reaction RhO(MeCp)* → Rh(MeCp)* + O* on Rh(100)
functional: non-spin-polarized r2SCAN+rVV10//rev-vdW-DF2
remark: the same calculation in rev-vdW-DF2 missed its lab check; these minima needn't be the lowest
forward activation energy from the local minimum immediately preceding the transition state: 0.253 eV
E<sub>TS</sub> − E(local minimum just after the TS): 0.085 eV

reaction CH2C(CH2)NH* → CH2C(CH2)N* + H* on η2-CuAl(001)
functional: non-spin-polarized r2SCAN+rVV10//rev-vdW-DF2
remark: the same calculation in rev-vdW-DF2 missed its lab check; these minima needn't be the lowest
forward activation energy from the local minimum immediately preceding the transition state: 1.822 eV
E<sub>TS</sub> − E(local minimum just after the TS): 0.839 eV